DFT results

r²SCAN+rVV10 run on a free-standing (001) film of 10 cation layers cut from rutile (P42/mnm) TiO2, bare (remark: not checked against measurements) finished: mean d(M–O_2c) at the surface = 1.86 angstrom, mean Bader charge qB of μ_2-O at the surface = -1.13 e, mean d(M–O_3c) at the surface = 1.96 angstrom, mean Bader charge qB of μ_3-O at the surface = -1.14 e
HISS run on H_i near the a-HfO2/a-InGa3Zn2O8 interface, 3.8 Å into the amorphous HfO2 from interface 2, bonded to 1 O at charge +1, bonded to 3 Hf at charge -1 (remark: one site in one model; one charge is only metastable; the same calculation in HSE06 missed its lab check) finished: thermodynamic charge-state transition energy (+1/0) measured from the valence band top of amorphous InGa3Zn2O8 = 6.23 eV
ωB97X-D3(BJ) run on the gas-phase ligand exchange In(CH3)3 + SiH(CH3)3 → InH(CH3)2 + Si(CH3)4 finished: molar activation entropy from infinitely separated reactants along the singlet reaction path at 1 bar and 298 K = -193.6 J/(mol K), change in zero-point energy on going from the free reactants to the singlet transition state = 7.9 kJ mol⁻¹
ωB97M-V//r²SCAN+rVV10 run on InF3(01-12), ligand transfer F* + Sn(acac)2 → acac* + SnF(acac), which hands acac to a top In atom (originally bonded to 6 F), 1.17 nm² cell (remark: not checked against measurements) finished: overall reaction energy, separated reactants to separated products = -0.63 eV
HSE06 on r²SCAN geometries run on InGaZnO4 (amorphous, quench rate = 3 K/ps), H atom (of a hydroxyl; nearest O at 0.978 and 1.84 Å; its O has Ga at 1.90 Å (which has 4 O), Ga at 2.03 Å (5 O)) at interstitial H (charge +1; as a hydroxyl; nearest metals Ga at 2.3 Å, Ga at 2.4 Å, In at 2.6 Å, Ga at 3.0 Å and Ga at 3.0 Å) (remark: such values missed their lab check, which had only other elements; a learned potential made the glass) finished: nuclear quadrupole coupling constant C_Q of ²H = 0.249 MHz, quadrupole asymmetry parameter η = 0.04
LAK on r²SCAN geometries run on a-In-Zn-O (cation ratio In:Zn = 1:2), O atom (bonded to 4 Zn at 1.96 to 2.24 Å), defect-free, quenched sample 2 (remark: such values missed their lab check; a learned potential made the glass) finished: NQCC C_Q for ¹⁷O = -2.78 MHz
HSE06 on r²SCAN geometries run on amorphous multicomponent oxide with In, Ga and Zn cations in a mole ratio of 1:1:4, In atom (bonded to 5 O; 3.00 Å from the defect) at interstitial H (charge +1; as a hydroxyl; nearest metals Zn at 2.4 Å, Ga at 2.5 Å, Zn at 2.7 Å, Zn at 2.7 Å and Zn at 2.7 Å) (remark: such values missed their lab check, which had only other elements; a learned potential made the glass; includes a lasting rearrangement of the glass) finished: C_Q (e²qQ/h) of ¹¹⁵In = -204 MHz
PW6B95-D3(BJ)//ωB97X-D3(BJ) run on gas-phase ligand exchange SiH3N(CH3)2 + Al(C2H5)3 → SiH3CH2CH3 + Al(N(CH3)2)(C2H5)2 (remark: not checked against measurements) finished: ΔH_rxn at 298 K = -53.4 kJ mol⁻¹
r2SCAN run on interstitial O in non-crystalline In-Ga oxide of metal ratio In:Ga = 1:5, charge -2, as an oxide ion, with O bonded to Ga at 1.84 Å, Ga at 1.93 Å, Ga at 2.05 Å (remark: a learned potential made the glass) finished: maximum harmonic wavenumber ν̃_max of the defect atoms, host held fixed = 669 cm-1, Bader charge of that O = -1.32 e
r²SCAN+rVV10 run on antipolar orthorhombic HfO2 (space group Pbca) in which scandium substitutes for 3.12% of the cations and fluorine for 1.56% of the anions, stress-free, one quasi-random Hf31ScO63F cell finished: effective CN of Sc = 7.0, average bond distance of Sc to its bonded neighbors = 2.149 angstrom, effective CN of Hf = 6.8, average bond distance of Hf to its bonded neighbors = 2.133 angstrom, effective CN of O = 3.5, average bond distance of O to its bonded neighbors = 2.131 angstrom
r²SCAN + spin-orbit coupling + Boltzmann transport with a constant mean free path run on LaRh2Ge2 (I4/mmm), r2SCAN structure (remark: not checked against measurements) finished: relative resistivity change in a transverse magnetic field (orbital effect, averaged over three axes, B times mean free path of 100 T nm) = 0.67 %, relative resistivity change in a transverse magnetic field (orbital effect, averaged over three axes, B times mean free path of 1000 T nm) = 24 %, three-axis-averaged longitudinal orbital magnetoresistance at Bλ = 100 T·nm = 0.25 %, three-axis-averaged longitudinal orbital magnetoresistance at Bλ = 1000 T·nm = 11 %
r²SCAN+rVV10 run on low-cristobalite SiO2(101) (NH2 coverage: 4.9 nm⁻²), band of the symmetric N-H stretch of weakly hydrogen-bonded NH2 bonded to Si (the lower in wavenumber of 2 such; one mode per cell) at the reacting site before the step N-H* + Hf(NEtMe)4 → N-Hf(NEtMe)3* + HNEtMe, 1.6 nm² cell (remark: such values missed their lab check in r2SCAN+rVV10; one of several forms of this termination; rough for a hydrogen-bonded group) finished: anharmonic wavenumber ν̃_anh (Morse approximation) = 3254 cm-1
ωB97M-V//r²SCAN+rVV10 run on H-terminated Si(111) with one H per top-layer Si atom, etch step (*Si)Ge(OH)3 + HF(g) + H2O(g) → *SiH + GeF(OH)3(g) + H2O(g) (HF breaking the last Ge-Si back bond, with H2O as the proton's relay), 1.15 nm² cell (remark: r2SCAN+rVV10 missed its lab check on barriers) finished: intrinsic activation energy (relative to the adsorbed reactant) = 2.58 eV, transition state energy with respect to the separated reactants = 1.52 eV, reverse activation energy from the adsorbed products = 2.29 eV
r²SCAN+rVV10//rev-vdW-DF2 run on surface reaction CH2C(C)O_ads → CHC(C)O_ads + H_ads on single-crystal Mo(110) (remark: the same calculation in rev-vdW-DF2 missed its lab check) finished: ETS − EIS, with the adsorbed reactant as initial state = 1.05 eV
HSE06 on r²SCAN geometries run on amorphous multicomponent oxide with In, Ga and Zn cations in a mole ratio of 2:1:1, O atom (bonded to 3 Ga; 3.35 Å from the defect) at an O vacancy (charge 0; the missing O was bonded to 2 In, 1 Ga and 1 Zn; nearest metals Ga at 1.7 Å, In at 2.0 Å, In at 2.2 Å, Zn at 2.2 Å and Zn at 3.1 Å) (remark: such values missed their lab check; a learned potential made the glass; it may ionize in a larger cell) finished: NQCC C_Q for ¹⁷O = 4.58 MHz
HSE06 run on β-Ga2O3 (C2/m), Sn on Ga's site next to a vacancy of O, in its lowest form at each charge (remark: not checked against measurements) finished: ΔV_rel (q = +1, EF = EV) = 2.0 Å3, relaxation volume ΔV_rel of the +1 charge state, Fermi energy at the conduction band edge = 9.4 Å3, slope of defect formation energy vs. (001) biaxial tensile strain, charge state +1, Fermi level at VBM = -54 meV/%, first derivative of the defect formation energy with respect to tensile strain, [100] uniaxial stress, q = +1, Fermi level pinned at the top of the valence band = 21 meV/%
ωB97M-V/SMD//B3LYP-D4 with no outer waters and a literature proton hydration energy run on acid dissociation [Cu(C3H4N2)(H2O)4]²⁺ ⇌ [Cu(C3H4N2)(OH)(H2O)3]⁺ + H⁺ in water, ligand, in any protonation state: imidazole (remark: this method missed its lab check; the method's mean absolute error on like measurements is 4.1 log units) finished: pKa (25 °C) = 4.2, standard Gibbs free energy of reaction at 25 °C = 24.1 kJ mol⁻¹
r²SCAN+rVV10//rev-vdW-DF2 run on the reaction Ru(cyclo[CCHCHCHCHCH])(chd)* → Ru(chd)* + cyclo[CCHCHCHCHCH]* on Ru(0001) precovered with 7.5 CO per nm², 1.59 nm² cell, chd: 1,3-cyclohexadiene (remark: the same calculation in rev-vdW-DF2 missed its lab check on clean surfaces' barriers) finished: ETS − EIS, with the adsorbed reactant as initial state = 0.55 eV, reverse Ea relative to isolated adsorbed products = 0.39 eV
LAK on r²SCAN geometries run on amorphous multicomponent oxide with In, Ga and Zn cations in a mole ratio of 3:1:1, In atom (neighbours O at 2.07, 2.07, 2.16, 2.19 and 2.37 Å; nearest metal In at 3.31 Å; 2.62 Å from the defect) at an O vacancy (charge +1; the missing O was bonded to 4 In; nearest metals In at 2.1 Å, In at 2.2 Å, In at 2.6 Å, In at 2.6 Å and In at 3.7 Å) (remark: not checked against measurements; a learned potential made the glass; it may ionize in a larger cell; the isotropic part lacks core polarization; this form is never the stable one in HSE06) finished: ¹¹⁵In isotropic hyperfine coupling constant = 103 MHz, principal value of A(¹¹⁵In) with the smallest magnitude = 100 MHz, ¹¹⁵In A-tensor principal value (middle by absolute value) = 102 MHz, principal hyperfine parameter Aii of ¹¹⁵In (largest in magnitude) = 107 MHz
r²SCAN on r²SCAN+rVV10 geometries run on freestanding (111)-oriented monoclinic HfO2 (P21/c) thin film with a thickness of 2 cation layers, with 4 × (O replaced by 2 F) on each face per 49 Å² cell (remark: not checked against measurements; it may have no barrier to the lower form; only metastable) finished: γ_surf (mean of both faces, relative to the crystal and free HF and H2O at 0 K) = -0.8 J/m^2, E_form referenced to monoclinic P21/c bulk and free molecular HF and H2O at 0 K = -623.4 meV per cation, reaction energy relative to the bare film per O replaced by 2 F, consuming HF and releasing H2O (negative if favorable) = -1.728 eV, abs. face-to-face vacuum-level offset = 0.00 eV
HSE06 (partly with r²SCAN force constants) + T-matrix and Boltzmann transport run on wurtzite aluminium nitride, point defect Sb(Al), charge -2, no free-carrier scattering, 1e20 defects/cm³ (remark: the same calculation in r2SCAN missed its lab check on dopants that give free carriers; the defect's scattering is probably a little low; from a small supercell, whose images affect the defect strongly) finished: 300 K lattice thermal conductivity k⊥c = 77.9 W m-1 K-1, lattice thermal conductivity along the c axis at 300 K = 86.7 W m-1 K-1
PBEsol run on rutile TiO2 with 1 Si for Ti in 8 formula units, (101) film clamped to the lattice of MoO2, space group P1, the ideal rutile cell's axes, single domain at 0 K and fixed strain (remark: the same calculation in r2SCAN+rVV10 missed its lab check; the cell is polar, so this may be a frozen ferroelectric's response; undoped rutile TiO2 comes out much too soft) finished: average total (electronic + ionic) dielectric constant = 82.2, out-of-plane static dielectric constant = 60.4, static dielectric tensor component εaa = 74.6, static relative permittivity along the b axis = 87.3, static permittivity εc = 84.7
LAK run on BaPt5 (P6/mmm), r2SCAN structure finished: ballistic-limit conductance per cross-sectional area, current crossing the (0001) plane = 0.599 ×10¹⁵ S/m², ballistic-limit conductance per cross-sectional area, current crossing the (10-10) plane = 0.428 ×10¹⁵ S/m², ballistic-limit conductance per cross-sectional area, current crossing the (11-20) plane = 0.437 ×10¹⁵ S/m², ballistic-limit conductance per cross-sectional area, current crossing the (10-11) plane = 0.579 ×10¹⁵ S/m²
PBE0-D3(BJ)/SMD//B3LYP-D4 run on Si–Si bond cleavage in Si(SiH3)(SnH3)(OH)-SiH3 (SiGeSn cluster model) by H2O in aqueous solution, 3 further explicit waters, in pure water, direct path with no adduct (remark: this method missed its lab check) finished: maximum Gibbs energy rise from the reactants or any minimum to a later transition state at 25 °C = 116.2 kJ mol⁻¹, log10 k (Eyring, per bond, k in s⁻¹, 25 °C, pure water) = -7.6
r²SCAN on r²SCAN+rVV10 geometries run on clean p(2×2)-reconstructed Si0.5Ge0.5(100) surface with asymmetric dimers, surface Ge atom (bonded to Si and 2 Ge, and to Si of the adsorbate; 0.3 Å below the adsorbate-free surface's top heavy atom) beside reacted SiMe3Cl (split into C3H9Si (on Ge) and Cl (on Si)), coverage 0.82 per nm² (remark: one random arrangement of the alloy; other products may be lower) finished: ground-state partial charge on Ge from Bader analysis = -0.27 e, Bader charge of Ge with the core hole (hole charge included) = -0.75 e
r2SCAN run on Si DB with three Si nearest neighbours near the interface of Si(001)/SiO2/Hf0.5Zr0.5O2, 0.6 Å into the Si from interface 1, the upper (001) face of Si against SiO2 (remark: one site in one model; the same calculation in HSE06 failed its lab check) finished: trap energy ET − EV for the 0/-1 transition, referenced to the Si valence band = 0.56 eV
ωB97M(2)//PBE0-D3(BJ) run on gas-phase reaction AlEt2Cl + NH3 → AlEt2(NH2) + HCl (remark: not checked against measurements) finished: enthalpy of reaction at 298 K = 72.9 kJ mol⁻¹
ωB97M-V/SMD//B3LYP-D4 run on aqueous cleavage of the Si-O bond of Si(OPO(OH)2)(OSiH3)2-OSiH3 (a cluster model of SiO2) by water, 3 further explicit waters, in pure water, associative path (remark: this method missed its lab check; the change with temperature is unreliable) finished: maximum Gibbs energy rise from the reactants or any minimum to a later transition state at 80 °C = 62.6 kJ mol⁻¹, log10 k (Eyring, per bond, k in s⁻¹, 80 °C, pure water) = 3.6, maximum Gibbs energy rise from the reactants or any minimum to a later transition state at 160 °C = 69.4 kJ mol⁻¹, log10 k (Eyring, per bond, k in s⁻¹, 160 °C, pure water) = 4.6
PBE0-D3(BJ) run on gaseous Hf(NH2)4 finished: Hf-N bond distance, center to ligand = 2.033 angstrom, partial charge on the central Hf from IAO population analysis = 1.49 e, Bader charge of the central Hf atom = 2.53 e
CCSD(T)//ωB97X-D3(BJ) run on gaseous BO, name: boron monoxide finished: EA_ad = 2.53 eV
PBE0-D3(BJ)//ωB97X-D3(BJ) run on NH2⁻ + IrF2 fragmentation channel in DEA to gaseous IrF2(NH2) (remark: not checked against measurements) finished: thermochemical reaction threshold ΔE(0 K) = 2.10 eV
ωB97M-V//ωB97X-D3(BJ) run on the gas-phase dissociative ionization e⁻ + Si2H5(NiPr2) → NiPr2⁺ (rearranged) + Si2H5 + 2 e⁻, parent molecule: (diisopropylamino)disilane (remark: not checked against measurements) finished: thermochemical reaction threshold ΔE(0 K) = 8.77 eV